Simulation summary

crystal; symmetry; theory; electrons per atom (filled shells, Al 3p); band centre from the Fermi level (filled shells, Al 3p) [eV]
Al8Mg3; C2/m; r²SCAN; 2.4; -3.80